clean Mo(110) surface, reaction [C2H5O]* + HfCl4 → Cl* + [C2H5O]HfCl3 at a full inhibitor layer of ethanol (bound by EtOH → C2H5O* + ½ H2; 5.9 per nm²), slab cell with a surface area of 1.54 nm² by rev-vdW-DF2//r2SCAN+rVV10 (remark: not checked against measurements) → reaction energy with the products still adsorbed, referenced to the separated reactants -1.22 eV